Simulation summary

Crystal, Symmetry, Functional, Remark, Result, observed
bcc Pb, -, DFT-r2SCAN, elastically unstable, density 11.1 g/cm³, "Pb (cubic close-packed, Fm-3m): density 11.3 g/cm³"
Ti3NbZn4, Pmmm, DFT-r2SCAN, -, density 6.70 g/cm³, -
FeTa2S6, C2/m, r²SCAN+rVV10, -, density 5.85 g/cm³, -
HfCuBi, Pmma, r²SCAN+rVV10, elastically unstable, density 11.1 g/cm³, -
ScPS, P4/nmm, DFT-r2SCAN, -, density 3.59 g/cm³, -
FrK2TaPo4, I-42m, r²SCAN+rVV10, -, density 6.23 g/cm³; formation energy with spin-orbit coupling -0.606 eV/atom, -
La3InGa, Fmmm, DFT-r2SCAN, -, density 6.58 g/cm³, -
NaTeF5, Pnma, DFT-r2SCAN, -, density 3.83 g/cm³, -
BaTiSe3, P6_3/mmc, r²SCAN+rVV10, elastically unstable, density 5.46 g/cm³, -
Rb3PbCe2S6, C2/m, r²SCAN+rVV10, -, density 4.46 g/cm³, -
Sr5ZrTi4O15, R-3m, DFT-r2SCAN, -, density 5.16 g/cm³, -
C6H21Cl3N2, P2_1, r²SCAN+rVV10, -, density 1.26 g/cm³, -
C3H6BrLiN2, P21/c, r²SCAN+rVV10, -, density 1.72 g/cm³, -
InSe, I4/mmm, DFT-r2SCAN, -, density 6.43 g/cm³, InSe (phase not stated): density 5.55 g/cm³
SrMn3(CO3)4, R32, r²SCAN+U, -, density 3.59 g/cm³, -
Sr2Au3ZnIn4, P-4m2, DFT-r2SCAN, -, density 8.69 g/cm³, -
Yb2CuGe6, Amm2, DFT-r2SCAN, -, density 8.03 g/cm³, -
LaCu2Ge3, I4/mmm, DFT-r2SCAN, -, density 7.27 g/cm³, -
C5H9N2O8Y, C222_1, r²SCAN+rVV10, -, density 2.04 g/cm³, -
Ca2BiS, R-3m, r²SCAN+rVV10, elastically unstable, density 4.86 g/cm³, -
C32H32CuN2O10, P-1, r²SCAN+rVV10, -, density 1.57 g/cm³, -
La2Pd3Ge4Si, P-4m2, DFT-r2SCAN, -, density 7.79 g/cm³, -
LaZn7Al5, Imm2, DFT-r2SCAN, -, density 5.55 g/cm³, -
YbPt3, Pm-3m, DFT-r2SCAN, -, density 18.7 g/cm³, -